[WC] CoCu4, (0001) film, about 10 Å thick ({111} on the underlying cubic axes), with Ag for the outermost Cu: net magnetic moment = 0.3 μB/atom
[PBEsol] ordered TiTa0.5Nb1.5 (P-1, No. 2), (100)-oriented surface, 10.4 Å slab: surface energy = 2.5 J/m2
[rev-vdW-DF2] Ca5Ag4Zn, (101) thin film, t_film ≈ 7 Å, surface ∥ parent {510}_cubic, outermost Ag → Au: density of states within about 0.2 eV of the Fermi level = 0.606 states/eV per atom
[LDA] Sc5AsTe5 (C2/m, No. 12), (100)-oriented surface, 18.1 Å slab: work function = 4.2 eV
[r2SCAN] MgY3Rh8 (Cm, No. 8), neutral Rh vacancy (V_Rh) (site 1 of 4), pure-element reservoirs, 36-atom supercell: formation energy = 1.9 eV
[PBEsol] Na2Te3Mo3O16 (C2, No. 5), neutral O vacancy (V_O) (site 3 of 8), pure-element reservoirs, 24-atom supercell: formation energy = 3.2 eV
[HSE12s] Rb2HOCl (P2_1/m, No. 11), (010)-oriented surface, 4.4 Å slab: electron affinity = 1.2 eV
[HSE06] SrIrIn2, (001) thin film, thickness ~8 Å, Ga replacing the outermost In atoms: calculated band gap = 0.0 eV
[r2SCAN] Li2HfZr3N6 (Cm, No. 8): mean distance from Hf to its 6 nearest neighbours = 2.220 Å, mean distance from Zr to its 6 nearest neighbours = 2.242 Å
[PBEsol] monoclinic Y2O3 (C2/m): calculated band gap = 4.0 eV; vs observed: Y2O3 (Ia-3): band gap = 5.5 eV
[vdW-DF2] BeTlCl3 (C2/m), (110) surface, 13.6 Å film (remark: doubtful: it includes the strain energy of another functional's geometry): surface energy = 0.2 J/m2
[MS-B86bl] BaGa2Al4, (110) thin film, ca. 9 Å thick, in the ordered crystal's own setting, outermost Ga sites occupied by Si: work function = 3.8 eV
[LDA] ScMnGe (P4/nmm, No. 129), (001)-oriented surface, 20.2 Å slab: net magnetic moment = 0.7 μB/atom
[PBEsol] BiTaO4 (Pnc2, No. 30), Sn replacing Bi (Sn_Bi), sublattice concentration 1/4: net spin moment of the cell = 1 μB, largest spin moment on one atom = 0.197 μB
[PBEsol] PtCu3 (R-3m, No. 166), (11-20)-oriented surface, 5.3 Å slab: work function = 4.8 eV
[r2SCAN] SrPb2Te2Se (C2/m, No. 12): volume = 34 Å³/atom
[LDA] RuCoNi2 (P-6m2): density of states within about 0.4 eV of the Fermi level = 1.381 states/eV per atom, spin polarisation near the Fermi level = -28.76 %, largest spin moment on one atom = 1.691 μB
[HSE06] IrPTe (Pca2_1, No. 29): formation energy = -0.7 eV/atom
[HSE12s] Ta3V2Mo3 (Immm, No. 71), (010)-oriented surface, 11.2 Å slab: work function = 4.8 eV
[HISS] CsRbHgSn (Amm2, No. 38), neutral Hg interstitial (Hg_i), 32 atoms per supercell: calculated widest gap near the Fermi level = 0.681 eV, calculated gap between filled and empty levels = 0.681 eV
[r²SCAN+D3(BJ)] Sn2TeS6 (P-31m, No. 162), freestanding sheet, thickness of 4 layers (remark: doubtful: the cell may not be fully relaxed): electron affinity = 5.0 eV
[HSE06] WTa2Ru5 (Fmm2, No. 42): volume = 15 Å³/atom
[rev-vdW-DF2] CaPd6In6 (C2/m, No. 12), neutral In on the Pd site (In_Pd) (site 1 of 2), pure-element reservoirs, 26-atom supercell (remark: doubtful: it includes the strain energy of another functional's geometry): formation energy = 1.0 eV
[r²SCAN+SOC] Ta3NbP4 (Imm2), (100) surface, 8.2 Å film: density of states within about 0.2 eV of the Fermi level = 0.430 states/eV per atom
[HSE06] RbK2Ag3Sb2 (R-3m, No. 166), Cd replacing Ag (Cd_Ag), sublattice concentration 1/12: calculated widest gap near the Fermi level = 1.577 eV, calculated gap between filled and empty levels = 0.000 eV
[r²SCAN+SOC] Sc4Ag2ZnAl (R-3m, No. 166), neutral Ag on the Sc site (Ag_Sc) (14-fold site), pure-element reservoirs, 32-atom supercell (remark: doubtful: it includes the strain energy of another functional's geometry): formation energy = 0.8 eV
[PBEsol] HfVO4 (P2/c, No. 13), (010)-oriented surface, 10.2 Å slab: net magnetic moment = 0.2 μB/atom
[PET-OMAD-S (machine-learned potential)] HfZr3Ti4N8 (R3m, No. 160): elastic constant C44 = 184.7 GPa, Poisson's ratio (Hill average) = 0.254
[HSEsol] TiAl2 (Pmmn, No. 59), (001)-oriented surface, 8.4 Å slab: work function = 4.7 eV
[PET-MAD-S 1.6 (machine-learned potential)] Cs2Rb2ZnBi2 (R-3m, No. 166): volume = 54 Å³/atom
[r2SCAN] YPt2Ge (Pnma), Al substituting for Ge, 1 in 8: density of states within about 0.4 eV of the Fermi level = 0.334 states/eV per atom
[TM] NbNiSi2 (P4/nmm, No. 129), (100)-oriented surface, 5.3 Å slab: net magnetic moment = 0.0 μB/atom